Simulation summary

WMoSe₂STe, sheet | Stillinger-Weber (force field) | mixing energy relative to isostructural WMoS₃Te and WMoSe₃Te sheets: 6.295 meV/atom